DFT results

MgTi3Co4 (R-3m), v_Ti (q = 0) (8-fold site), supercell size: 32 atoms; PBEsol (remark: doubtful); net spin magnetic moment per cell 1.574 μB
Bi2Si3O9 (P63/m), Re_Si, 1 of 6 replaced; LDA; net spin magnetic moment per cell 1 μB; maximum atom-resolved spin moment 0.671 μB
In2Si2O7 (Fd-3m), Re_In, 1 of 8 replaced; r2SCAN; net spin magnetic moment per cell 0.000 μB; maximum atom-resolved spin moment 0.000 μB
monoclinic ZrO2 (P21/c), W_Zr, 1 of 8 replaced; HLE16; net spin magnetic moment per cell 2.001 μB
Fr2NaRhF6 (Fm-3m), Ca substituting for Na, 1 in 4; PBEsol; net spin magnetic moment per cell 1 μB; maximum atom-resolved spin moment 0.239 μB
Cd6SSe3Te2 (Pm), Sb_Te (site 1 of 2), 1 of 8 replaced; r2SCAN+D3(BJ) (remark: doubtful); net spin magnetic moment per cell 1 μB; maximum atom-resolved spin moment 0.214 μB
Sr2HfCoO6 (I4/mmm), C_O, 1 of 18 replaced; HSE06; net spin magnetic moment per cell 1 μB; maximum atom-resolved spin moment 0.378 μB
orthorhombic Ga2Se3 (Imm2), v_Ga (q = 0), supercell size: 45 atoms; PBEsol (remark: doubtful: the moment doesn't fit the electron count, so bands are partly filled on this k-mesh); net spin magnetic moment per cell 1.772 μB; maximum atom-resolved spin moment 0.478 μB
MnCr2SnO6 (R3), Fe_Cr (site 2 of 2), 1 of 8 replaced; PBEsol; net spin magnetic moment per cell 6 μB; maximum atom-resolved spin moment 4.059 μB
titanite-type CaGe2O5 (C2/c), Na substituting for Ca, 1 in 4; LDA; net spin magnetic moment per cell 0.999 μB; maximum atom-resolved spin moment 0.537 μB
ZnBF5 (C2/c), Bi substituting for Zn, 1 in 4; PBEsol; net spin magnetic moment per cell 1 μB
CaMnF6 (P312), Mn_i (q = 0), supercell size: 24 atoms; WC; net spin magnetic moment per cell 16 μB; maximum atom-resolved spin moment 4.169 μB
KCuS (P63/mmc), Cu_S (q = 0), supercell size: 24 atoms; r2SCAN+D3(BJ) (remark: doubtful); net spin magnetic moment per cell 0.125 μB; maximum atom-resolved spin moment 0.015 μB
Hf3GeO8 (P2/m), v_Hf (q = 0) (site 1 of 2), supercell size: 24 atoms; vdW-DF-cx; net spin magnetic moment per cell 4 μB; maximum atom-resolved spin moment 0.693 μB
PdSe6I2, As_Se (site 2 of 3) in a sheet, 1 of 24 replaced; r2SCAN; net spin magnetic moment per cell 1 μB; maximum atom-resolved spin moment 0.407 μB
TlSe-type In0.5Ga0.5Te (I4/mcm), Ni_Ga, 1 of 8 replaced; PBEsol (remark: doubtful: the moment doesn't fit the electron count, so bands are partly filled on this k-mesh); net spin magnetic moment per cell 1.828 μB; maximum atom-resolved spin moment 0.799 μB
HCoOCl (P63mc), Fe_Co, with 12.5% iron; optPBE-vdW; net spin magnetic moment per cell 25 μB; maximum atom-resolved spin moment 3.688 μB
PtS2O8 (C2/m), Sb_Pt, 1 of 4 replaced; r2SCAN+D3(BJ); net spin magnetic moment per cell 1 μB; maximum atom-resolved spin moment 0.222 μB
H3OBr, v_H (q = 0) in a sheet, supercell size: 35 atoms; MS-B86bl; net spin magnetic moment per cell 1 μB; maximum atom-resolved spin moment 0.461 μB
BeZn4S5 (I-4m2), In substituting for Zn (site 2 of 2), 1 in 20; PBEsol (remark: doubtful: the moment doesn't fit the electron count, so bands are partly filled on this k-mesh); net spin magnetic moment per cell 0.829 μB; maximum atom-resolved spin moment 0.188 μB
Rb2CuVS4 (Fddd), Sn_V, 1 of 4 replaced; r2SCAN+rVV10; net spin magnetic moment per cell 0.998 μB; maximum atom-resolved spin moment 0.182 μB
GeSiN2O (Cc), Ga_Si, with 25% gallium; TASK; net spin magnetic moment per cell 1 μB; maximum atom-resolved spin moment 0.282 μB
SrAl4O7 (C2/c), Hf_Sr, 1 of 4 replaced; PBEsol (remark: doubtful: the moment doesn't fit the electron count, so bands are partly filled on this k-mesh); net spin magnetic moment per cell 0.888 μB; maximum atom-resolved spin moment 0.336 μB
Cu2MnZrS4 (Fmm2), Zn_Cu, 1 of 8 replaced; PBEsol (remark: doubtful); net spin magnetic moment per cell 0.001 μB; maximum atom-resolved spin moment 3.827 μB